Within RPBE//rev-vdW-DF2, the elementary step MoOCl₃* → MoCl₃* + O* on CH₃-covered Mo(110) with 7.1 preadsorbed CH₃ per nm² (simulation cell of 1.12 nm² in the surface plane) (remark: the saddle has no imaginary mode on a rigid slab; the layer rearranges into a higher form than its reference, and a lower one may exist; further bonds break past the saddle) is found to have a transition-state energy relative to the gas-phase reactant of 0.49 eV and a coverage-induced shift of the transition-state energy from its clean-surface value, both relative to the gas phase of 3.21 eV.

Within r²SCAN+rVV10//rev-vdW-DF2, the elementary step Ir(CH₂CHCH₂)₃* → Ir(CH₂CHCH₂)₂* + CH₂CHCH₂* on Ir(111) at an O precoverage of 7.4 nm⁻² (simulation cell of 1.61 nm² in the surface plane) (remark: the same calculation in rev-vdW-DF2 missed its lab check on clean surfaces' barriers; any barrier to entering the layer is left out) is found to have a transition-state energy relative to the gas-phase reactant of -1.43 eV.